First-principles data

Pd5Al3 (Pbam) / r2SCAN / mean interband contribution to Im ε between 800 and 2500 nm: 51.8 / mean absorption cross section per unit volume of a small sphere in water at wavelengths from 700 to 1350 nm: 4.5 μm² per μm³ / mean absorption cross section per unit volume of a small sphere in water at wavelengths from 400 to 700 nm: 22.1 μm² per μm³
Fe4CoAl (P4/mmm) / r2SCAN / mean interband contribution to Im ε between 800 and 2500 nm: 35.9 / mean absorption cross section per unit volume of a small sphere in water at wavelengths from 700 to 1350 nm: 5.4 μm² per μm³ / mean absorption cross section per unit volume of a small sphere in water at wavelengths from 400 to 700 nm: 15.3 μm² per μm³